First-principles data

orthorhombic KEr2Cu3Se5 in Cmcm was studied in DFT-r2SCAN, where its hole effective mass along the a axis equals 0.29 m₀, its c-axis hole effective mass equals 1.0 m₀ and its hole effective mass along the b axis equals 3.3 m₀.
Within r²SCAN+U, SrMg14NiO16 in P4/mmm is found to have a c-axis hole effective mass of 0.26 m₀.
orthorhombic SrPtS3 in Pnma was studied in DFT-r2SCAN, where its hole effective mass along the b axis equals 0.74 m₀, its hole effective mass along the a axis equals 1.1 m₀ and its c-axis hole effective mass equals 2.4 m₀.
tetragonal LaCeO2Br2 in P4mm was studied in r²SCAN+rVV10, where its m_h* (ab plane) equals 39 m₀.
Within r²SCAN+U, orthorhombic RbGdMnO3 in Cmcm is found to have a hole effective mass along the a axis of 3.1 m₀ and a c-axis hole effective mass of 8.2 m₀.
Within DFT-r2SCAN, HgCd4F10 in R-3m is found to have a m_h* (ab plane) of 2.9 m₀.
hexagonal Sr3TcH7 in P63/mmc was studied in DFT-r2SCAN, where its m_h* (ab plane) equals 3.7 m₀ and its c-axis hole effective mass equals 6.8 m₀.
Within DFT-r2SCAN, SrVSeO6 in P-31c is found to have a m_h* (ab plane) of 3.5 m₀.
Within r²SCAN+rVV10, monoclinic AuSCl5 in P21/c is found to have a hole effective mass at 7 degrees from the crystallographic c direction of 5.0 m₀, a hole effective mass at 7° from the a* axis of 9.1 m₀ and a hole effective mass along the b axis of 12 m₀.
Within r²SCAN+rVV10, orthorhombic Zr2AtBr5 in Amm2 is found to have a hole effective mass along the a axis of 0.092 m₀, a c-axis hole effective mass of 4.6 m₀ and a hole effective mass along the b axis of 34 m₀.
Cs2PbCd2Te4 in C2/m was studied in r²SCAN+rVV10, where its hole effective mass along the b axis equals 0.47 m₀, its c-axis hole effective mass equals 1.1 m₀ and its hole effective mass perpendicular to the bc plane equals 20 m₀.
Within r²SCAN+U, Rb3MnO3 in P21/c is found to have a hole eff. mass (4° from [101]) of 19 m₀ and a hole effective mass along the b axis of 24 m₀.
Within DFT-r2SCAN, monoclinic Na4Sn3F10 in C2/c is found to have a c-axis hole effective mass of 1.2 m₀, a hole effective mass perpendicular to the bc plane of 38 m₀ and a hole effective mass along the b axis of 42 m₀.
tetragonal BaSrCa2Sb2O in I4mm was studied in r²SCAN+rVV10, where its m_h* (ab plane) equals 0.22 m₀ and its c-axis hole effective mass equals 5.7 m₀.
Within DFT-r2SCAN, Cs2YPu3O12 in C2/m is found to have an effective hole mass along a direction tilted 26° from the normal to the a–b plane of 3.9 m₀, a hole effective mass along the b axis of 6.5 m₀ and a hole eff. mass (5° from [10−1]) of 21 m₀.
Within r²SCAN+U, hexagonal Zn2Ni3O8 in P63mc is found to have a m_h* (ab plane) of 5.0 m₀ and a c-axis hole effective mass of 4.1 m₀.